Q: What does r2SCAN meta-GGA give for an O atom (bonded to 1 In and 2 Ga; 3.44 Å from the defect) at interstitial H (charge -1; as H on metal; nearest metals In at 1.9 Å, In at 1.9 Å, Zn at 3.5 Å, Zn at 3.5 Å and In at 3.6 Å) in amorphous In-Ga-Zn oxide (In:Ga:Zn = 4:2:3) (remark: such values missed their lab check; a learned potential made the glass; usually not the lowest form at this charge; includes a lasting rearrangement of the glass)?
A: The C_Q (e²qQ/h) of ¹⁷O is 4.90 MHz and the η (EFG) is 0.70.

Task: estimate the r2SCAN meta-GGA result for an O atom (bonded to 1 In, 1 Ga and 1 Zn at 1.83 to 2.17 Å) in amorphous InGaZnO₄ (defect-free, quenched sample 1) (remark: such values missed their lab check; a learned potential made the glass).
Answer: C_Q (e²qQ/h) of ¹⁷O 5.58 MHz and η (EFG) 0.34